Calculated properties

amorphous InGaZnO4, O atom (bonded to 3 Ga; 3.51 Å from the defect) at interstitial H (charge +1; as a hydroxyl; nearest metals Zn at 2.3 Å, Ga at 2.5 Å, Zn at 2.6 Å, Ga at 2.7 Å and Zn at 3.4 Å) by r2SCAN (remark: not checked against measurements; a learned potential made the glass; without the cell's charged background, about 0.2 eV higher per unit of positive charge; with the core hole its sign may differ) → initial-state O 1s binding-energy shift (relative to its element's mean in the defect-free film) 0.37 eV, initial-state O 1s binding-energy shift (relative to the same atom without the defect) 0.07 eV